At the r2SCAN ΔSCF with a full core hole level, the O-bridged dimer H3C–Si–O–Si(O)(O)–OH (strain ε = +2%) shows a O 1s shift of 1.01 eV, a Si 2p shift of the left atom of 1.18 eV and a Si 2p shift of the right atom of 3.37 eV. According to r²SCAN, Y4Mg4H (space group P4/mmm) has a density of 3.45 g/cm³, a cohesive energy of 3.02 eV/atom and a states at Fermi level of 0.659 per eV per atom. According to r2SCAN+rVV10, Sr3Sn4Se7 (space group Cm) has a computed band gap of 0.9 eV. According to r2SCAN+rVV10, YInF6 (space group R-3) has a density of 4.30 g/cm³, an energy above competing phases of 82 meV/atom and a cohesive energy of 5.15 eV/atom. At the r2SCAN+rVV10 level, RbI5 (space group Cc) shows a density of 4.48 g/cm³ and a cohesive energy of 1.92 eV/atom. At the rev-vdW-DF2 level, Ac2BiI2 (space group R-3m) shows a volume of 43 Å³ per atom. According to r2SCAN+rVV10, the (100) surface of cristobalite-type BAsO4 (space group I-4) has a semilocal ionisation energy of 10.35 eV and a semilocal electron affinity of 4.86 eV. According to r²SCAN, LaZr2W3Os3(0001) (space group P-3m1) (same orientation, cut at a different position) has a surface energy of 1.7 J/m². At the r2SCAN+rVV10 level, ordered MgTe0.25S0.75 (space group P-6m2) shows a computed band gap of 1.4 eV. At the r²SCAN level, AcRh6GaGe3 (space group P-6m2) shows a density of 10.64 g/cm³, an energy above competing phases of 26 meV/atom, a cohesive energy of 5.32 eV/atom and a states at Fermi level of 0.39 per eV per atom. According to r²SCAN, the (201) surface of La4NiN (space group C2/m) (no spin) has a work function of 2.6 eV. At the r²SCAN level, PaPd2Bi (space group Fm-3m) shows a density of 12.98 g/cm³, an energy above competing phases of 127 meV/atom, a cohesive energy of 4.71 eV/atom and a states at Fermi level of 0.45 per eV per atom. According to GGA-PBEsol, GaSb deformed to +1.4% strain has an energy above the binaries of 0.0 meV per atom. According to GGA-PBEsol, Dy3ScV4O16 (space group P-4m2) has a formation energy of -3.1 eV per atom. According to r²SCAN, Na2CdS2 (space group P-3m1) has a magnetic moment of 0.0 μB per atom. At the r2SCAN+rVV10 level, YAgTe2 (space group P3m1) shows a density of 5.97 g/cm³, an energy above competing phases of 31 meV/atom and a cohesive energy of 4.17 eV/atom. In experiments on it, the density is 6.6 g/cm³ (trigonal, CuScS2 type, X-ray). At the PBE level, Rh/Ir(111), 100 °C, 100 Pa shows a lowest exchange energy with the second layer of -0.02 eV, a barrier of O + H of 1.04 eV, a barrier of OH + H of 0.81 eV and a log10 of the cleaning time in seconds of 0.26. At the LDA against the same mixture level, Cr2N (space group P-31m) (compare: mixture) shows an energy in LDA above the mixture of its competing phases of -228 meV per atom. At the RPBE level, TmPt2Sn(10-13) (space group P63/mmc) shows an adsorption energy of C by RPBE of 2.73 eV, an adsorption energy of CH3 by RPBE of 0.49 eV and an adsorption energy of C less that of CH3 by RPBE of 2.24 eV. At the PBE hop and exchange barriers with kinetic Monte Carlo level, Pd on the Rh(100) seed (0.05 ML/s deposition at 330 K) shows an atoms swapped into the seed of 0.0 %. At the HSE level, B3 BeSe shows a computed band gap of 3.5 eV. In experiments on it, the band gap is 4.3 eV (adamantine, 300 K). According to GGA-PBE, CuZnAs (space group F-43m) has a formation energy of 0.0 eV per atom. At the r2SCAN level, Be-doped GaSb (10^20.1 cm⁻³) grown at 700 °C with an anion share of 1 shows a log10 of the holes per cm³ of 20.10, an acceptor level of 0.00997 eV, a log10 of the solubility per cm³ of 20.65 and a supersaturation of -0.379 eV. According to RPBE, AcCuPb(10-12) (space group P63/mmc) has an adsorption energy of C by RPBE of 2.62 eV.